r2SCAN+D3(BJ) run on PtSnHfS₆ in Cm, No. 8 finished: energy of mixing from Sn2PtS6 and Hf2PtS6 in the C2/m structure = 14.63 meV/atom